Compound & Space group & System & Method & Remark & Result \\
\hline
SrBaGe$_3$ & Cmcm & - & DFT-r2SCAN & - & DOS within ~0.2 eV of E$_F$ 0.502 states/eV per atom \\
FeCoNi3 & Cmcm & (001) surface, 6.9 Å film & DFT-HSE06 & doubtful: it includes the strain energy of another functional's geometry & γ$_{surf}$ 2.02 J m-2 \\